DFT results

formula  symmetry  method  remark  ΔHf [eV atom⁻¹]
orthorhombic Cr3Co6InGa2  Immm, no. 71  SevenNet-0 (machine-learned potential)  -  -0.06
tetragonal KAuSe2  P4/mbm, no. 127  r2SCAN+D3(BJ)  doubtful: it includes the strain energy of another functional's geometry  -0.68
monoclinic CdAl2GeSbAs3  Cm, no. 8  PBEsol  -  -0.17
monoclinic SbSO3F  P2_1/m, no. 11  HSE06  -  -1.41
rhombohedral Ag2Si  R-3m, no. 166  MACE-MPA-0 (machine-learned potential)  -  0.20
hexagonal NaIF2  P6_3/mmc, no. 194  PBEsol+D3(BJ)  -  -1.98
tetragonal HfZr2Ni  P4/mmm, no. 123  PBEsol  -  -0.21
monoclinic Li2ThPbSe4  P2/m, no. 10  PET-MAD-S 1.6 (machine-learned potential)  -  -1.47